Calculated properties

SiCl2I adsorbed on Si-terminated CoSi2(111) / optB88-vdW//rev-vdW-DF2 (remark: the same calculation in rev-vdW-DF2 missed its lab check) / formation energy referenced to gas-phase HCl, SiH₄, HI and H₂: -3.52 eV